Calculations on an F atom (bonded to 3 Ta of the surface) of reacted SiF4 (split into F3Si (on Ta) and F (on Ta)) on bare Ta(110) (coverage 0.81 per nm²) with r2SCAN on r2SCAN+rVV10 geometries (remark: other products may be lower) yield a ground-state Bader charge of F of -0.79 e, an atoms-in-molecules (AIM) charge on F with the core vacancy present and its charge counted of -0.10 e and an increase in the adsorbate's Bader electron population with the core hole (an overestimate of the charge transfer) of 0.34.
With r2SCAN on r2SCAN+rVV10 geometries, we obtain for an F atom (bonded to Mo; F-Mo 1.85 Å) of intact adsorbed MoF6 on clean (10-10) surface of GaN (coverage 1.01 × 10¹⁴ cm⁻²) a ground-state Bader charge of F of -0.54 e.
Calculations on an F atom (in F4W; bonded to W; one of 2 alike) of the adsorbed product of the step WF5* → WF4* + F* (earlier: WF6 dissociates at its bond to F) on Al2O3(0001) (α phase, clean surface) (coverage 0.73 × 10¹⁴ cm⁻²) with r2SCAN on r2SCAN+rVV10 geometries (remark: the product may have lower forms; less sure, as electrons probably drifted into a level that the hole pulls down) yield an atoms-in-molecules (AIM) charge on F with the core vacancy present and its charge counted of 0.04 e and an increase in the adsorbate's Bader electron population with the core hole (an overestimate of the charge transfer) of 0.37.
With r2SCAN on r2SCAN+rVV10 geometries, we obtain for an F atom (bonded to Mo; one of 4 alike) of intact adsorbed MoF6 on clean bixbyite In2O3(111) surface (coverage 0.56 × 10¹⁴ cm⁻²) (remark: partly dissociated, with a bond stretched by over 18%; at best metastable, as a reacted form is lower; a bond of the surface opens) a ground-state Bader charge of F of -0.54 e, an atoms-in-molecules (AIM) charge on F with the core vacancy present and its charge counted of 0.06 e, an increase in the adsorbate's Bader electron population with the core hole (an overestimate of the charge transfer) of 0.31 and a spread of initial-state F 1s binding-energy shifts over like sites (maximum minus minimum) of 0.17 eV.
Calculations on an F atom (in F3S; bonded to S; F-S 1.59 Å) of reacted SF4 (split into CH3F3S (with CH3 from the slab, with no bond to the surface) and F (on Si)) on (101) face of alpha-cristobalite SiO2 with 2.4 O-bound trimethylsilyl groups and 2.4 OH groups per square nanometre (coverage 0.61 × 10¹⁴ cm⁻²) with r2SCAN on r2SCAN+rVV10 geometries (remark: one of several forms of this termination; other products may be lower) yield a ground-state Bader charge of F of -0.67 e, an atoms-in-molecules (AIM) charge on F with the core vacancy present and its charge counted of 0.04 e and an increase in the adsorbate's Bader electron population with the core hole (an overestimate of the charge transfer) of 0.26.
With r2SCAN on r2SCAN+rVV10 geometries, we obtain for an F atom (in F5W; bonded to W, and to Si of the surface) of reacted WF6 (split into F5W (on Ge and Si) and F (on Si)) on p(2×2) asymmetric-dimer phase of clean Si0.5Ge0.5(100) (coverage 0.82 × 10¹⁴ cm⁻²) (remark: one random arrangement of the alloy; other products may be lower) a ground-state Bader charge of F of -0.84 e.
With r2SCAN on r2SCAN+rVV10 geometries, we obtain for an F atom (bonded to Si of the surface) of adsorbed atomic F on Si(100)-(2×1) with two H atoms per dimer, one at each end (coverage 0.85 × 10¹⁴ cm⁻²) (remark: a bond of the surface opens) a ground-state Bader charge of F of -0.87 e, an atoms-in-molecules (AIM) charge on F with the core vacancy present and its charge counted of -0.06 e and an increase in the adsorbate's Bader electron population with the core hole (an overestimate of the charge transfer) of 0.19.